DFT results

Task: estimate the DFT-r2SCAN result for Nb5Ge3 in I4/mcm.
Answer: fully quasi-harmonic mean linear thermal expansivity at T = 300 K computed with r2SCAN 7.9 ppm/°C and fraction of the positive contribution to thermal expansion canceled by modes with negative Grüneisen parameters at 300 K (r2SCAN) 0.00 %

Q: What does DFT-r2SCAN give for Eu3Ge5 in P-62m?
A: The average volume per atom is 24.4 Å³/atom.

Task: estimate the r2SCAN+rVV10 result for a neutral vacancy on the selenium sublattice (VSe) in InAsSe in Pm.
Answer: change in net magnetic moment per vacancy 0.00 Bohr magnetons

Task: estimate the DFT-r2SCAN result for the (02-21) surface plane of ThIr3 in R-3m.
Answer: surface formation energy 2.10 J m-2

Task: estimate the DFT-r2SCAN result for the silver interstitial (Ag_i) in rock-salt cadmium(II) sulfide.
Answer: relaxation volume Ω_rel of an interstitial silver atom 28.8 Å³ and M_tot(host cell + one Ag atom) − M_tot(host cell) 0.00 Bohr magnetons

Task: estimate the DFT-r2SCAN result for Nb2Cu3Sb4 in P63/mmc.
Answer: crystal density 7.76 g/cm^3, formation energy ΔE_cp relative to the most competing phases 166 meV/atom, crystal binding energy relative to isolated atoms 3.91 eV/atom and density of states at the Fermi energy 0.45 per eV per atom

Task: estimate the DFT-r2SCAN result for CaAu11Al in C2/m.
Answer: B_0 123 GPa

Task: estimate the DFT-r2SCAN result for the (012) surface of BaSrAuSi3 in Fmmm.
Answer: work function φ 3.17 eV

Task: estimate the optB86b-vdW result for MgTlAs in R-3m.
Answer: crystal density 6.27 g/cm^3, formation energy ΔE_cp relative to the most competing phases 12 meV/atom and density of states at the Fermi energy 0.07 per eV per atom

Q: What does DD-r2SCANH with spin-orbit coupling give for In2TeS4 in I4/m?
A: The E_g^dir − E_g (DD-r2SCANH) is 0.32 eV.

Task: estimate the r2SCAN+rVV10 result for CuZn2GaS4 in I-42m.
Answer: modulus of elasticity in shear 37 GPa and Young's modulus of elasticity 97 GPa

Task: estimate the r2SCAN+rVV10 result for LaY7O12 in C2/c.
Answer: modulus of elasticity in shear 62 GPa and Young's modulus of elasticity 163 GPa

Q: What does DFT-r2SCAN give for Lu2ZrO5 in C2/c?
A: The crystal density is 7.90 g/cm^3, the formation energy ΔE_cp relative to the most competing phases is 66 meV/atom and the crystal binding energy relative to isolated atoms is 7.33 eV/atom.

Q: What does r2SCAN+rVV10 give for Bi2Sn2Te5 in P-3m1?
A: The average volume per atom is 33.9 Å³/atom.

Task: estimate the DFT-r2SCAN result for DyCuOSe in P4/nmm.
Answer: formation enthalpy -2.21 eV/atom

Q: What does RPBE give for the (10-10) surface plane of La5Ru19Sb12 in P-62m?
A: The adsorption energy of atomic hydrogen at the GGA-RPBE level is -0.728 eV.